crystal; space group; system; theory; remark; result
NaIn3As2Se2; P-4m2, no. 115; -; GGA-PBEsol; without LO-TO splitting; maximum zone-center phonon frequency (no LO-TO splitting) 228 1/cm
Ba4SbI5; Immm, no. 71; -; PET-OMAD-S (machine-learned potential); -; incompressibility 17 GPa
Mn3Ir13; Amm2, no. 38; -; GGA-PBEsol; "not the ground state; without LO-TO splitting"; maximum zone-center phonon frequency (no LO-TO splitting) 236 1/cm
Hf2Mn3Ga; R-3m, no. 166; under an applied pressure of 20 GPa; GGA-PBEsol; -; cell volume per atom 13.0 Å3/atom